DFT results

amorphous InGaZnO4 of low density (5.53 g/cm³), H atom (neighbours In at 1.82 Å (which has 3 O); nearest O at 2.70 and 2.77 Å) at an O vacancy holding one H (charge -1; as H on metal; the missing O was bonded to 4 In; nearest metals In at 1.9 Å, In at 2.0 Å, In at 2.5 Å, In at 2.7 Å and Ga at 3.6 Å)
functional: r2SCAN meta-GGA
remark: such values missed their lab check, which had only other elements; a learned potential made the glass; metals trap two of the electrons, and in HSE06 such forms are almost never as stable as charge +1; includes a lasting rearrangement of the glass
quadrupolar coupling C_Q(²H): 0.045 MHz
electric-field-gradient (EFG) asymmetry η: 0.07